With RPBE//rev-vdW-DF2, we obtain for the splitting of surface-bound BN into adsorbed boron and nitrogen atoms on Mo(110) (remark: not checked against measurements) a reaction energy (each species adsorbed separately) of 0.40 eV.